Calculated properties

DFT (PBE) predicts that MnSe (manganese selenide) in Fm3̄m (remark: not the ground state) has a ΔHf of -0.33 eV per atom. As measured, it has a formation enthalpy of -177.9 kJ/mol (α, 298.15 K, evaluated from high-temperature and solubility data). DFT (PBE) gives AgGaSSe in Pc (P1 order with 50% unlike pairs) a reciprocal of the direction-averaged inverse hole effective mass of 0.208 m_e and an energy per atom referenced to the I212121 atomic arrangement of 3.571 meV/atom. B3LYP predicts that MgGeSi₂O₆ in R3 has a calculated Eg (direct) of 5.252 eV. rev-vdW-DF2 predicts that Ge2SiC in P-6m2 (at 2 GPa) has a V/N of 18.0 Å^3/atom. DFT (PBE) gives ordered Sn₀.₁Si₀.₄Ge₀.₅ in Cm a speed of sound (longitudinal, polycrystalline) of 5.603 km s⁻¹, a transverse elastic wave velocity in the polycrystal of 3.433 km s⁻¹ and a Debye temperature derived from elastic moduli of 393.8 K. PET-OMat-S (machine-learned potential) predicts that In3AlO6 in R3 has a V/N of 12.0 Å^3/atom. DFT (PBE) predicts that Hg₂ZnS₂Se in P3m1 (remark: doubtful) has a V/N of 25.8 Å^3/atom. PBE+D3(BJ) predicts that LiHgP (lithium mercury phosphide) in F4̄3m (+3% isotropic strain within the (111) plane) has an energy difference ΔE with respect to the unstrained lattice of 12.02 meV/atom and an average in-plane stress (tensile positive) of 3.275 GPa.